Computed values

We ran r2SCAN+rVV10 on Ca3Sc2Bi4 in C2/m and found that its Sc 3d PDOS per atom integrated over occupied states is 1.8, its band center ε_3d − EF of occupied Sc states is -2.09 eV, its Bi 6s PDOS per atom integrated over occupied states is 1.8, its band center ε_6s − EF of occupied Bi states is -11.01 eV, its Bi 6p PDOS per atom integrated over occupied states is 4.4 and its band center ε_6p − EF of occupied Bi states is -2.47 eV.

When C₆H₉N₃S in P1̄, #2 is calculated with r2SCAN+rVV10, the C 2p PDOS per atom integrated over occupied states is 2.7, the DOS-weighted average of E − E_VBM over occupied C 2p states is -5.07 eV, the H 1s PDOS per atom integrated over occupied states is 0.6, the DOS-weighted average of E − E_VBM over occupied H 1s states is -5.70 eV, the N 2p PDOS per atom integrated over occupied states is 3.5 and the DOS-weighted average of E − E_VBM over occupied N 2p states is -5.43 eV.

We ran DFT (r2SCAN) on CsSi(P₂O₇)F in P2₁, #4 and found that its Cs 5p PDOS per atom integrated over occupied states is 6.0, its DOS-weighted average of E − E_VBM over occupied Cs 5p states is -5.63 eV, its Si 3p PDOS per atom integrated over occupied states is 0.9, its DOS-weighted average of E − E_VBM over occupied Si 3p states is -6.90 eV, its P 3p PDOS per atom integrated over occupied states is 1.1 and its DOS-weighted average of E − E_VBM over occupied P 3p states is -5.82 eV.

We ran DFT (r2SCAN) on La₄CoSnBi in Cmcm, #63 and found that its La 5d PDOS per atom integrated over occupied states is 2.1, its band center ε_5d − EF of occupied La states is -1.95 eV, its La 4f PDOS per atom integrated over occupied states is 0.2, its band center ε_4f − EF of occupied La states is -1.44 eV, its Co 3d PDOS per atom integrated over occupied states is 7.9 and its band center ε_3d − EF of occupied Co states is -2.13 eV.

We ran DFT (r2SCAN) on V5Cr4Ga in P4/mmm and found that its V 3d PDOS per atom integrated over occupied states is 3.9, its band center ε_3d − EF of occupied V states is -1.66 eV, its Cr 3d PDOS per atom integrated over occupied states is 5.2, its band center ε_3d − EF of occupied Cr states is -1.66 eV, its Ga 4s PDOS per atom integrated over occupied states is 1.1 and its band center ε_4s − EF of occupied Ga states is -7.23 eV.

When Mg₂Si₅N₈ in Cc, #9 is calculated with DFT (r2SCAN), the Si 3p PDOS per atom integrated over occupied states is 1.1, the DOS-weighted average of E − E_VBM over occupied Si 3p states is -4.93 eV, the N 2p PDOS per atom integrated over occupied states is 4.7 and the DOS-weighted average of E − E_VBM over occupied N 2p states is -3.36 eV.

When NaScMo₂O₈ in P3̄m1, #164 is calculated with DFT (r2SCAN), the Sc 3d PDOS per atom integrated over occupied states is 1.1, the DOS-weighted average of E − E_VBM over occupied Sc 3d states is -2.62 eV, the Mo 4d PDOS per atom integrated over occupied states is 3.4, the DOS-weighted average of E − E_VBM over occupied Mo 4d states is -3.46 eV, the O 2p PDOS per atom integrated over occupied states is 4.8 and the DOS-weighted average of E − E_VBM over occupied O 2p states is -1.75 eV.

We ran DFT (r2SCAN) on ScRh₆Sn₄ in P6̄m2, #187 and found that its Sc 3d PDOS per atom integrated over occupied states is 1.6, its band center ε_3d − EF of occupied Sc states is -1.99 eV, its Rh 4d PDOS per atom integrated over occupied states is 8.5, its band center ε_4d − EF of occupied Rh states is -2.25 eV, its Sn 5s PDOS per atom integrated over occupied states is 1.3 and its band center ε_5s − EF of occupied Sn states is -8.12 eV.